Computed values

With WC, we obtain for WSi2 [Immm] (on the lattice of TiSi2) a density of states N(E) averaged over approximately EF ± 0.2 eV of 0.310 states/eV per atom and an avg. Fermi velocity vF of 5.891 10⁵ m/s.

Calculations on Tl [#194] with WC yield a density of states N(E) averaged over approximately EF ± 0.2 eV of 0.442 states/eV per atom.

Calculations on CrMoN2 [#166] with DFT-PBE (remark: not the ground state) yield a density of states N(E) averaged over approximately EF ± 0.2 eV of 0.577 states/eV per atom, an avg. Fermi velocity vF of 3.830 10⁵ m/s, a DOS spin polarization near EF of 39.67 % and a max. atomic spin moment ms of 2.315 Bohr magnetons.

With rev-vdW-DF2, we obtain for Zr2V3W4Mo [Cmm2] (+3% uniaxial strain along [010]) a density of states N(E) averaged over approximately EF ± 0.2 eV of 0.930 states/eV per atom, a strain energy per atom of 9.325 meV per atom and a σ (uniaxial, tension positive) of 6.405 GPa.

With PBE+SOC, we obtain for LiCuSn [#194] (remark: doubtful) a density of states N(E) averaged over approximately EF ± 0.2 eV of 0.249 states/eV per atom.

Calculations on RbAgF3 [#140] with DFT-r2SCAN yield a density of states N(E) averaged over approximately EF ± 0.2 eV of 0.226 states/eV per atom.

With DFT-PBEsol, we obtain for HfTiSi4 [#38] a density of states N(E) averaged over approximately EF ± 0.2 eV of 0.239 states/eV per atom.

With SCAN, we obtain for NbTaSi2 [Pmm2] (-1% uniaxial strain along [001]) a density of states N(E) averaged over approximately EF ± 0.2 eV of 0.357 states/eV per atom and an avg. Fermi velocity vF of 7.355 10⁵ m/s.

Calculations on ScBi2TiO6 [#146] with DFT-r2SCAN yield a density of states N(E) averaged over approximately EF ± 0.2 eV of 0.215 states/eV per atom.

Calculations on Ba3Hf3Al2P2 [#115] with r²SCAN+rVV10 yield a density of states N(E) averaged over approximately EF ± 0.2 eV of 1.344 states/eV per atom.

With DFT (LDA), we obtain for Ta6CN2 [P312] (-1.2% uniaxial strain along [0001]) a density of states N(E) averaged over approximately EF ± 0.2 eV of 0.290 states/eV per atom, a strain energy per atom of 2.495 meV per atom and a σ (uniaxial, tension positive) of -5.111 GPa.

Calculations on a 2D form of InSbTe3 (+3% biaxial strain in its plane) with BLYP (remark: doubtful) yield a density of states N(E) averaged over approximately EF ± 0.2 eV of 0.094 states/eV per atom.

With DFT (LDA), we obtain for SnSi2 [#141] (remark: doubtful) a density of states N(E) averaged over approximately EF ± 0.2 eV of 0.329 states/eV per atom.

With DFT-r2SCAN, we obtain for MnFeCo2 [#99] a density of states N(E) averaged over approximately EF ± 0.2 eV of 0.745 states/eV per atom, an avg. Fermi velocity vF of 3.256 10⁵ m/s, a DOS spin polarization near EF of -31.17 % and a max. atomic spin moment ms of 2.951 Bohr magnetons.

With DFT-PBE, we obtain for TaZrSe2 [P-6m2] a density of states N(E) averaged over approximately EF ± 0.2 eV of 1.012 states/eV per atom and an avg. Fermi velocity vF of 2.483 10⁵ m/s.

With DFT (LDA), we obtain for Sr2PdCdO4 [P4/mmm] (remark: doubtful) a density of states N(E) averaged over approximately EF ± 0.2 eV of 0.238 states/eV per atom.